PBEsol gives Fe9Ge (#12) a bulk modulus B_0 of 187 GPa.